First-principles data

tetragonal Na2MoF6 [P42/mnm, tetragonal] was studied in r2SCAN+U, where its mean atomic volume equals 14.1 Å^3/atom.

orthorhombic Cs2TiS4 [C2221, orthorhombic] was studied in r2SCAN+rVV10, where its mean atomic volume equals 28.4 Å^3/atom.

Na3Ni3MnO8 [C2/m] was studied in r2SCAN+U, where its calculated band gap equals 0.00 eV.

Within rev-vdW-DF2, rhombohedral Y2GeI2 [R-3m, rhombohedral] is found to have a mean atomic volume of 32.1 Å^3/atom.

Mg2BN2(N3) [R-3m] was studied in r²SCAN, where its mean atomic volume equals 11.8 Å^3/atom.

orthorhombic Gd2B3C2 [Cmmm, orthorhombic] was studied in r²SCAN, where its E_form equals -0.55 eV atom⁻¹.

Within r²SCAN, cubic Fe2MnAl [Fm-3m, cubic] is found to have an E_form of -0.02 eV atom⁻¹.

cubic VBr2 [Fd-3m, cubic] was studied in r2SCAN+U+rVV10, where its maximum magnetic moment on an individual atom equals 2.57 Bohr magnetons, its saturation magnetic polarisation Js equals 0.00 T and its E(lowest non-FM order) − E(FM) equals -18 meV per magnetic atom.